Computed values

W$_{3}$MoS$_{5}$Se$_{3}$ (P3m1), neutral Cu in an interstitial position (Cu$_\text{i}$), 36-atom cell, from the pure elements; PBE+D3(BJ) (remark: doubtful); E$_{form}$: 1.24 eV
PdCrO$_{2}$ (C2/m), neutral O-site vacancy (V$_\text{O}$), 32-atom cell; HSE; total spin moment per cell: 0.188 Bohr magnetons; maximum spin magnetic moment on a single atom: 2.349 Bohr magnetons
ordered CdSe$_{0.5}$Te$_{0.5}$ (P2), neutral Se-site vacancy (V$_\text{Se}$) (site 2 of 2), 24-atom cell, from the pure elements; r2SCAN+D3(BJ) (remark: doubtful: it includes the strain energy of another functional's geometry); E$_{form}$: 3.25 eV
ordered SnS$_{1.5}$Se$_{0.5}$ (Pm), 2D sheet, 4 layers; HSE; calculated bandgap: 1.50 eV
In$_{2}$AlP$_{2}$Sb (100) surface (Imm2), 10.5 Å film; GGA-PBEsol; mean NN distance: 2.497 Å; film thickness t from the outermost nuclear positions: 9.352 Å; minimum distance between any two atoms: 2.345 Å
NaSbO$_{2}$ (001) surface (C2/c), 4.4 Å film; r²SCAN; E$_{vac}$ − E$_{VBM}$: 5.11 eV
NaCoF$_{4}$ (010) surface (Cmmm), 3.6 Å film; PBEsol+U; electron affinity χ: 5.99 eV
ZnTe (F-43m), neutral O interstitial, 32-atom cell, from the pure elements; SevenNet-l3i5 (machine-learned potential); E$_{form}$: -0.20 eV
Pd$_{6}$GeSi$_{2}$ (10$\bar{1}$0) surface (P$\bar{6}$2m), 5.7 Å film; PET-OMat-S (machine-learned potential); γ$_{surf}$: 1.38 J m⁻²
InAlO3 (C2/m), (100) surface, 6.3 Å film; GGA-PBE; E$_{vac}$ − E$_{VBM}$: 6.73 eV
Sb$_{2}$S$_{3}$ (R$\bar{3}$m); HSEsol; calculated smallest valence-to-conduction band gap at the same k-point: 0.488 eV; vs lab value: Sb2S3 (Pnma): smallest direct gap 1.72 eV (single crystal, optical absorption)
HfTa$_{4}$C$_{5}$ (C2/m), neutral C-site vacancy (V$_\text{C}$) (next to 6 Ta), 30-atom cell, from the pure elements; GGA-PBEsol; E$_{form}$: 0.58 eV